DFT results

Crystal & Symmetry & System & Theory & Remark & Result \\
\hline
(100) surface of Si0.5Ge0.5 whose dimers each carry OH on silicon and H on germanium, on alternate sides of the row & - & etch step (*Ge)2(*GeH)Si(OH) + HF(g) + H2O(g) → (*Ge)2SiF(OH) + *GeH2 + H2O(g) (HF breaking the Si-Ge dimer bond, with H2O as the proton's relay), Si center, neighbors before reaction O (1.66 Å), Ge (2.39 Å), Ge (2.39 Å) and Ge (2.46 Å), scission of the 2.46 Å bond, 1.22 nm² cell & HSE06-D3(BJ)//r2SCAN+rVV10 & its k-points omit Γ, so the gap may be too wide; one random arrangement of the alloy & calculated band gap of the thin slab before the reaction step, including surface states 1.89 eV; E_HOMO − E_vac of the slab before reaction -4.98 eV; vacuum-referenced lowest unoccupied eigenvalue of the slab prior to the step -3.10 eV; calculated Eg (thin slab with surface states, after the step, any gaseous product desorbed) 1.91 eV; highest occupied energy level of the slab relative to vacuum after the reaction step and removal of any gaseous product -5.46 eV; E_LUMO of the reacted slab (E_vac = 0, any gas product removed) -3.55 eV \\
alpha-Al2O3 & R-3c & Mg_{Al}–Mg_{Al}, charge +1, spin 3/2, about C1 symmetry, nucleus: Al with 6 O at 1.83 to 2.01 Å, 1.83 Å from the atom with the most spin, mean of 2 alike & DFT-HSE06 & the ground state is unsure & ²⁷Al quadrupolar coupling constant 3.40 MHz; η_EFG 0.82; Voronoi spin population of the atom -0.009 electrons; atomic s spin population ρs (PAW sphere) -0.003 electrons; p-projected spin magnetization within the atom's PAW sphere -0.005 electrons; d-projected spin magnetization within the atom's PAW sphere -0.002 electrons \\